## In4Al2NAs5 (space group P3m1), -1% biaxial strain in the (0001) plane
DFT (r2SCAN) results
unit-cell parameter a: 4.046 Å
cell parameter along the c axis: 20.19 Å
calculated density: 5.231 g/cm^3
mean nearest-neighbor separation: 2.400 Å
minimum first-shell distance around In: 2.397 Å
maximum first-shell bond length around indium: 2.643 Å